Calculated properties

We ran rev-vdW-DF2 on the surface reaction CH3CHCH2_ads → CH2CHCH2_ads + H_ads on single-crystal Pt(111) and found that its C-H distance in the transition state (breaking bond) is 1.53 Å, its magnitude of the transition state's imaginary frequency (rigid slab) is 808 cm-1, its net Bader charge on the adsorbate in the transition state is 0.19 e and its zero-point correction to the forward barrier is -0.14 eV. We ran r²SCAN on HSE06 geometries on the aluminum–gallium complex (Al_Zr–Ga_Hf) in HZO (space group Pc) (polar orthorhombic phase, Hf and Zr in alternate (001) planes, charge -1, spin 1/2, about C1 symmetry, nucleus: O with 1 Al at 1.95 Å and 1 Zr at 2.42 Å, with the most spin) (remark: this charge is never the stable one; in a test radical the isotropic part was over 25% off the all-electron value) and found that its isotropic ¹⁷O hyperfine coupling a is -102 MHz and its axial ¹⁷O hyperfine coupling b (A∥ = a + 2b) is -122 MHz. When CH3CHOH adsorbed on Mo(110) precovered with 2.7 CH2CHCH2 per nm² (1.12 nm² cell) is calculated with rev-vdW-DF2, the O-H bond length within the adsorbate is 0.98 Å. When an In atom (bonded to 6 O; 2.98 Å from the defect) at interstitial H (charge +1; as a hydroxyl; nearest metals In at 2.5 Å, In at 2.5 Å, In at 2.8 Å, In at 3.0 Å and In at 3.3 Å) in amorphous In-Ga-Zn-O (In:Ga:Zn = 4:1:1) is calculated with LAK on r²SCAN geometries (remark: such values missed their lab check, which had only other elements; a learned potential made the glass), the quadrupole coupling C_Q of ¹¹⁵In is 125 MHz. When OH⁻ cleavage of the Ge-O bond in Ge(SiH3)3-OH, a cluster model of SiGe, in aqueous solution (plus 3 explicit H2O, etchant conc. 1 M, proceeding associatively) is calculated with ωB97M-V/C-PCM//B3LYP-D4 (remark: this method missed its lab check), the Gibbs energy of the reactant complex relative to the separated reactants (25 °C) is 9.1 kJ/mol, the Gibbs energy of the first transition state relative to the separated reactants (Ge-O forms and H transfer, 25 °C) is 28.3 kJ/mol, the Gibbs energy of the intermediate relative to the separated reactants (adduct, 25 °C) is 23.9 kJ/mol, the Gibbs energy of the second transition state relative to the separated reactants (Ge-O breaks and H transfer, 25 °C) is 27.1 kJ/mol and the Gibbs energy of the product complex relative to the separated reactants (25 °C) is 7.8 kJ/mol. When the gas-phase dissociative electron attachment e⁻ + SbCl2(OtBu) → SbCl(OtBu) + Cl⁻ is calculated with r²SCAN-D4//ωB97X-D3(BJ) (remark: not checked against measurements), the thermochemical threshold energy at 0 K is -0.05 eV. When Al(CH3)2 adsorbed on Al-terminated Al3Ta(110) precovered with 3.6 N(CH3)2 per nm² (1.4 nm² cell) is calculated with r²SCAN+rVV10//rev-vdW-DF2 (remark: the same calculation in rev-vdW-DF2 missed its lab check on clean surfaces; the layer rearranges into a higher form than its reference, and a lower one may exist), the formation energy (against Al(s), CH4(g) and H2(g)) is 0.77 eV and the change in adsorption energy from the clean surface (positive if weaker) is 0.04 eV. We ran optB88-vdW//rev-vdW-DF2 on SiH3SiHSiH3/RhSi(011) (MnP-type, b < a < c setting, Si-terminated) with 12.6 Si/nm² preadsorbed (1.58 nm² surface supercell) (remark: the same calculation in rev-vdW-DF2 missed its lab check on clean surfaces; the search may have missed a lower arrangement of the layer) and found that its formation energy (against SiH4(g) and H2(g)) is -0.93 eV. When the aqueous oxidation of the Si-Si bond of SiH(OH)-SiH2 in the ring SiH(OH)(SiH2)3 (a cluster model of amorphous silicon) by HO2⁻ (microsolvated by 3 additional H2O, c(etchant) = 1 mol/L, oxidation in multiple steps) is calculated with ωB97M-V/SMD//B3LYP-D4 (remark: this method missed its lab check), the gas-phase electronic part of the Gibbs energy barrier at 25 °C is 35.7 kJ/mol, the continuum solvation part of the Gibbs energy barrier at 25 °C is 3.8 kJ/mol, the zero-point part of the Gibbs energy barrier at 25 °C is -0.7 kJ/mol, the thermal enthalpy part of the Gibbs energy barrier at 25 °C is -1.5 kJ/mol and the entropic (-TΔS) part of the Gibbs energy barrier at 25 °C is 4.4 kJ/mol. When I adatom added to Co/Si-terminated CoSi(100) precovered with I at 6.0 nm⁻² (1.17 nm² surface supercell) is calculated with rev-vdW-DF2, the net Bader charge on the adsorbate is -0.30 e, the work function change on adsorption is -0.01 eV and the highest harmonic wavenumber of the adsorbate is 84 cm-1. We ran rev-vdW-DF2 on adsorbed CH3CH2I on Ru(0001) (cyclopentadienyl precoverage 1.9 nm⁻²) (1.59 nm² surface supercell) (remark: this method missed its lab check on clean surfaces) and found that its adsorption energy (negative if bound) is -1.26 eV. When the aluminum–sodium complex (Al_Zn–Na_Zn) in zinc-blende ZnS (space group F-43m) (charge 0, atom: S with 1 Al at 2.22 Å, 2 Zn at 2.34 Å and 1 Na at 2.58 Å, 2.2 Å from the defect) is calculated with HSE06 ΔSCF on r²SCAN geometries (remark: such values missed their lab check, which had only other elements), the core-level S 2p binding-energy shift (relative to the perfect crystal) is -0.05 eV. We ran HSE06 on vanadium (V, which isn't a vacancy) on Ce's site in ceria (CeO2) (space group Fm-3m) (with the pure elements as reservoirs) (remark: a hybrid suits this metal reservoir poorly; not checked against measurements) and found that its formation energy with Fermi level in mid gap is 4.05 eV, its most stable charge with Fermi level in mid gap is 1 e, its formation energy with Fermi level at valence band top (charge +2) is 1.63 eV, its formation energy with Fermi level at valence band top (charge +1) is 2.24 eV and its formation energy with Fermi level at valence band top (charge -1) is 8.16 eV. When the reaction H2* → 2 H* on Ru/Si-terminated CsCl-type RuSi(110) precovered with 6.2 P per nm² (0.97 nm² cell) is calculated with rev-vdW-DF2, the H-H distance in the transition state (breaking bond) is 0.79 Å, the magnitude of the transition state's imaginary frequency (rigid slab) is 521 cm-1, the net Bader charge on the adsorbate in the transition state is 0.00 e and the zero-point correction to the forward barrier is 0.03 eV. We ran ωB97M-V/SMD//B3LYP-D4 with no outer waters on the aqueous conversion of [Sr(NO3)(OH)(H2O)6] (distorted dodecahedral, singlet, ligand bound by 1 O) to [Sr(NO3)(OH)(H2O)4] (capped octahedral, singlet, ligand bound by 2 O) (balanced by liquid water; ligand, in any protonation state: nitrate) (remark: not checked against measurements) and found that its standard Gibbs energy change at 25 °C is -13.6 kJ/mol. We ran HSE06 on r²SCAN geometries on an O atom (bonded to 1 In and 3 Zn; 3.82 Å from the defect) at an O vacancy (charge +2; the missing O was bonded to 2 In and 2 Zn; nearest metals Zn at 2.2 Å, Zn at 2.7 Å, In at 2.8 Å, In at 3.0 Å and Zn at 3.1 Å) in amorphous ternary oxide containing indium and zinc in a mole ratio of 1 to 2 (remark: such values missed their lab check; a learned potential made the glass) and found that its quadrupole coupling C_Q of ¹⁷O is -1.35 MHz. When solid C16H36N2O2Sb2 (SMILES CC(C)(C)[O][Sb]12=[Sb]([O]C(C)(C)C)([N]1C(C)(C)C)[N]2C(C)(C)C) (molecular crystal, space group P21/c, Z = 2 in the primitive cell) is calculated with rev-vdW-DF2 (remark: this method missed its lab check on differences between like compounds), the change in zero-point energy on sublimation is -1.4 kJ/mol. We ran HSE06 on the aluminum–titanium complex (Al_Si–Ti_Hf) in tetragonal hafnium silicate (space group I41/amd) (charge +2, spin 3/2, about C1 symmetry, nucleus: O with 1 Al at 1.79 Å and 1 Ti at 1.97 Å, 2.81 Å from the atom with the most spin) and found that its net p spin on the atom (in its PAW sphere) is 0.589 electrons. When solid In(C13H30N3S)(Me)2 (C13H30N3S has SMILES CC(C)(C)N=S(C)(=NC(C)(C)C)[N-]C(C)(C)C) (molecular crystal, space group P21/c, 8 formula units per primitive cell, hypothetical packing copied from the Al analogue, an ordered model of a disordered crystal) is calculated with rev-vdW-DF2 (remark: the real compound may be bridged, and far less volatile), the density is 1.328 g/cm³ and the lattice constant along the unique axis is 16.174 Å. When SiGe (F-43m) with Se on 6.25% of the Ge sites (1.5×10²¹ cm⁻³) (ordered alloy, periodic array of neutral dopants, at the undoped r2SCAN lattice, no spin-orbit coupling) is calculated with HSE06 on r²SCAN geometries (remark: not checked against measurements; its carriers are neither clearly free nor bound), the energy of the conduction valley at L relative to the band edge (undoped host) is 0.426 eV. We ran LAK on r²SCAN geometries on a Ga atom (bonded to 5 O; 3.57 Å from the defect) at interstitial H (charge -1; as H on metal; nearest metals Ga at 1.5 Å, Ga at 2.7 Å, Ga at 2.8 Å, Ga at 2.9 Å and Ga at 3.1 Å) in amorphous ternary oxide containing indium and gallium in a mole ratio of 1 to 5 (remark: such values missed their lab check; a learned potential made the glass; usually not the lowest form at this charge) and found that its quadrupole coupling C_Q of ⁷¹Ga is 19.9 MHz. When a Zn atom (neighbours O at 1.94, 1.99, 2.02 and 2.08 Å; nearest metal Ga at 3.08 Å; 3.8 Å from the defect) at an O vacancy (charge +2; the missing O was bonded to 1 In, 2 Ga and 1 Zn; nearest metals In at 2.0 Å, Ga at 2.0 Å, Zn at 2.2 Å, Ga at 2.4 Å and Ga at 3.4 Å) in amorphous In-Ga-Zn-O (In:Ga:Zn = 2:3:1) is calculated with HSE06 on r²SCAN geometries (remark: such values missed their lab check; a learned potential made the glass; includes a lasting rearrangement of the glass), the quadrupole coupling C_Q of ⁶⁷Zn is 22.5 MHz and the field-gradient asymmetry η is 0.63. When the band of the symmetric Rh-O stretch of OH bonded to three Rh (one mode per cell) at the reacting site after the step H2O → OH* + H* (H2O dissociates at a bond to H) on pristine Rh(111) slab (1.0 nm² supercell) is calculated with rev-vdW-DF2 (remark: such values missed their lab check in r2SCAN+rVV10; the product may have lower forms), the harmonic wavenumber is 411 cm-1. We ran PBEsol ΔSCF on r²SCAN+rVV10 geometries on a Si atom (in SiH3; bonded to 3 H, and to 3 Ta of the surface; one of 2 alike) of the adsorbed product of the step Si2H6 → SiH3* + SiH3* on bare Ta(110) (coverage 0.81 per nm²) (remark: not checked against measurements; the product may have lower forms) and found that its core-level Si 2p3/2 binding-energy shift (relative to Si bonded to 3 H and Si in gaseous Si2H6, after adding the adsorbate-free surface's work function) is -2.19 eV.